According to WC, orthorhombic intermetallic Mg2RuGa [No. 44] has a density of states within about 0.2 eV of the Fermi level of 0.256 states/eV per atom and a mean Fermi velocity of 5.174 10⁵ m/s.
According to DFT-PBEsol, cubic BeCd3S4 (beryllium cadmium sulfide) [No. 215] ((001) biaxial strain, ε = +1%) (remark: without LO-TO splitting) has a highest zone-center phonon of 470 cm⁻¹.
According to BEEF-vdW, PbB2O3F2 [P31m] has a hole mass (harmonic mean over directions) of 2.022 m_e.
At the DFT-PBEsol level, monoclinic WS3 (tungsten sulfide) [No. 14] shows a formation energy of -0.35 eV per atom.